1. AlPt7 (Fm-3m), at 4 GPa: HSE06 (remark: doubtful) density of states within about 0.2 eV of the Fermi level 0.847 states/eV per atom
2. Ni3Ge4 (C2/m): r2SCAN volume 14 Å³ per atom
3. bismuth sesquioxide (Bi2O3) (P31c), -2.4% (0001) biaxial strain: r2SCAN energy relative to the unstrained cell 8.559 meV/atom, mean in-plane stress, positive in tension -3.494 GPa
4. C9H8INO2S (P-1): HLE16 calculated smallest direct gap 3.031 eV